DFT results

compound & space group & case & functional & remark & result \\
\hline
NaLiMgMn3O8 & R3m & - & PBE & - & maximum atom-resolved spin moment 2.468 μB; excess enthalpy over a mechanical mixture of R-3m Li$_2$MgMn$_3$O$_8$ and R-3m Na$_2$MgMn$_3$O$_8$ 5.337 meV atom⁻¹ \\
monoclinic AlBN$_2$ & Cm & (010) surface, 6.7 Å thick layer & optB88-vdW & doubtful: it includes the strain energy of another functional's geometry & surface energy σ 2.48 J m⁻² \\
8H-SiC & P63mc & N substituting for C (site 1 of 4), 4.17% N & PBE & doubtful & M$_{tot}$ per cell 0.000 μB; maximum atom-resolved spin moment 0.000 μB \\
tetragonal PbMg$_3$O$_4$ & I4mm & - & LDA & - & atomic volume 16.2 A^3/atom \\